Simulation summary

According to DFT-r2SCAN, CoCrN<sub>2</sub> in I-42d, No. 122 has a number of electrons in occupied 3d states per Co atom of 7.4, a centre of gravity of the occupied Co 3d states with respect to the Fermi energy of -2.32 eV, a number of electrons in occupied 3d states per Cr atom of 4.4, a centre of gravity of the occupied Cr 3d states with respect to the Fermi energy of -2.95 eV, a number of electrons in occupied 2p states per N atom of 4.2 and a centre of gravity of the occupied N 2p states with respect to the Fermi energy of -4.66 eV.
At the DFT-r2SCAN level, CuGe<sub>3</sub>Ir<sub>4</sub>Y<sub>2</sub> in P-4m2, No. 115 (remark: metallic, and in good metals electrons carry most of the heat) shows a B/G of 3.82, a speed of sound (longitudinal) of 4.49 km/s, a speed of sound (transverse waves) of 1.98 km/s, a mean sound velocity v<sub>m</sub> of 2.23 km/s, a θ<sub>Debye</sub> of 256 K and a κ<sub>min</sub> of 0.70 W/(m K).